Calculated properties

DFT-PBEsol predicts that cubic IrMoTaV (F-43m) has a heat of formation of -0.33 eV/atom.

DFT-PBEsol predicts that tetragonal CuRh5Fe2 (I4/mmm) has an average volume per atom of 12.9 A^3/atom.

SevenNet-l3i5 (machine-learned potential) predicts that FeCo4Ni8 (C2/m) has a bulk modulus B0 of 219 GPa.

hybrid DFT (HSE06) gives orthorhombic BiAg6Au2 (Immm) ([100]–[001] shear strain: +0.75%) a computed bandgap of 0.00 eV.